Ga4SiGe3P4 (No. 8) by PBEsol => polycrystalline P-wave velocity 5.881 km s⁻¹, transverse elastic wave velocity in the polycrystal 3.481 km s⁻¹, Debye temperature from elastic constants 417.5 K
TaTi2N3 (No. 38) by PBEsol => polycrystalline P-wave velocity 7.850 km s⁻¹, transverse elastic wave velocity in the polycrystal 4.600 km s⁻¹, Debye temperature from elastic constants 706.5 K
Ca3Mg3Ag2Au4 (No. 8) by PBEsol => polycrystalline P-wave velocity 3.002 km s⁻¹, transverse elastic wave velocity in the polycrystal 1.666 km s⁻¹, Debye temperature from elastic constants 198.8 K
BeZn2CdSeTe3 (Pm) by PBEsol => polycrystalline P-wave velocity 3.876 km s⁻¹, transverse elastic wave velocity in the polycrystal 2.062 km s⁻¹, Debye temperature from elastic constants 230.4 K
MgPd2Cu (No. 225) by MACE-MPA-0 (machine-learned potential) => polycrystalline P-wave velocity 4.358 km s⁻¹, transverse elastic wave velocity in the polycrystal 2.000 km s⁻¹, Debye temperature from elastic constants 273.7 K
Rh4Sb3AsSe4 (No. 146) by PBEsol => polycrystalline P-wave velocity 5.280 km s⁻¹, transverse elastic wave velocity in the polycrystal 2.988 km s⁻¹, Debye temperature from elastic constants 370.7 K
FePdNi4 (No. 216) by MACE-MPA-0 (machine-learned potential) => polycrystalline P-wave velocity 5.846 km s⁻¹, transverse elastic wave velocity in the polycrystal 3.016 km s⁻¹, Debye temperature from elastic constants 434.9 K
Ti2Co3Al (No. 65) by PBEsol => polycrystalline P-wave velocity 6.674 km s⁻¹, transverse elastic wave velocity in the polycrystal 3.597 km s⁻¹, Debye temperature from elastic constants 517.9 K